Formula	Space group	System	Functional	Separation of the niobium–aluminum neighbours most extended by the load at 0% applied tensile strain [Å]	Separation of the niobium–aluminum neighbours most extended by the load at 1% applied tensile strain [Å]	Separation of the niobium–aluminum neighbours most extended by the load at 2.5% applied tensile strain [Å]	Separation of the niobium–aluminum neighbours most extended by the load at 5% applied tensile strain [Å]	Separation of the niobium–aluminum neighbours most extended by the load at 7.5% applied tensile strain [Å]	Separation of the niobium–aluminum neighbours most extended by the load at 10% applied tensile strain [Å]
Al3Nb	I4/mmm	TiAl3-type (D022) structure, pulled in tension along [001] under a constant hydrostatic tension of 2 GPa, other stresses allowed to relax, stress and strain zeroed at the hydrostatic state	r2SCAN	2.889	2.904	2.926	2.964	3.004	3.044